DFT results

crystal, symmetry, functional, calculated band gap [eV]
hexagonal Hf3RhFe2Al3, "P-62m, hexagonal", HSE, 0.00